amorphous GaZnO_x (Ga/Zn = 1/2), O atom (bonded to 1 Ga and 3 Zn; 3.31 Å from the defect) at interstitial H (charge -1; as a hydroxyl; nearest metals Zn at 2.3 Å, Zn at 2.4 Å, Zn at 2.4 Å, Zn at 2.7 Å and Ga at 2.9 Å) / r²SCAN (remark: such values missed their lab check; a learned potential made the glass; it may ionize in a larger cell; metals trap two of the electrons, and in HSE06 such forms are almost never as stable as charge +1; includes a lasting rearrangement of the glass) / oxygen-17 quadrupolar coupling C_Q -1.41 MHz / quadrupole asymmetry parameter η 0.86
In-Ga-Zn oxide (amorphous, 1:4:1 metal atomic ratio), O atom (bonded to 1 In and 2 Ga; 3.71 Å from the defect) at interstitial H (charge -1; as a hydroxyl; nearest metals Ga at 2.5 Å, Zn at 2.7 Å, In at 2.7 Å, Ga at 3.0 Å and In at 3.0 Å) / LAK on r2SCAN geometries (remark: such values missed their lab check; a learned potential made the glass; it may ionize in a larger cell; metals trap two of the electrons, and in HSE06 such forms are almost never as stable as charge +1; includes a lasting rearrangement of the glass) / oxygen-17 quadrupolar coupling C_Q 4.83 MHz
amorphous InZnO_x (In/Zn = 1/1), O atom (bonded to 2 In and 2 Zn; 2.99 Å from the defect) at an O vacancy holding one H (charge -1; as H on metal; the missing O was bonded to 1 In and 3 Zn; nearest metals Zn at 2.2 Å, Zn at 2.2 Å, Zn at 2.2 Å, In at 2.3 Å and Zn at 2.7 Å) / LAK on r2SCAN geometries (remark: such values missed their lab check; a learned potential made the glass; it may ionize in a larger cell; metals trap two of the electrons, and in HSE06 such forms are almost never as stable as charge +1) / oxygen-17 quadrupolar coupling C_Q 0.84 MHz
Ga2O3 with an amorphous structure, O atom (bonded to 3 Ga; 3.55 Å from the defect) at interstitial H (charge -1; as a hydroxyl; nearest metals Ga at 2.4 Å, Ga at 2.5 Å, Ga at 2.6 Å, Ga at 2.6 Å and Ga at 2.9 Å) / LAK on r2SCAN geometries (remark: such values missed their lab check; a learned potential made the glass; metals trap two of the electrons; includes a lasting rearrangement of the glass) / oxygen-17 quadrupolar coupling C_Q 4.46 MHz